Simulation summary

crystal & space group & system & theory & workfunction [eV] \\
\hline
BiPtSe (bismuth platinum selenide) & P213 & (110)-oriented surface & r²SCAN+rVV10 & 4.96 \\
Sr4Ge3N2 & P21/m & (100)-oriented surface & r²SCAN+rVV10 & 2.17 \\